the study of doping limits (r2SCAN, against HSE06's band edges) run on tetragonal Li2BaGeS4 (space group #121) finished: p-type doping limit relative to the valence band maximum = 0.17 eV, n-type doping limit below the conduction band minimum = 0.64 eV, larger of the doping-limit offsets EC − E_lim(n) and E_lim(p) − EV = 0.64 eV
r2SCAN+U run on hexagonal NiTeO3 (space group #173) finished: decomposition energy ΔEd (compound minus competing phases) = 33 meV/atom
r²SCAN run on monoclinic RbZnHTe (space group #11) finished: formation enthalpy = -0.62 eV per atom
r2SCAN+rVV10 run on tetragonal Rh4Zn2SnGe(100) slab (space group #123) finished: specific surface energy = 1.79 J/m2